With r²SCAN, we obtain for Cu2ZnGeSTe3 (Aem2) a formation energy of -0.3 eV/atom.